Computed values

We ran r2SCAN on AcYSe$_{2}$ (space group R3m) and found that its volume is 28.1 Å³/atom.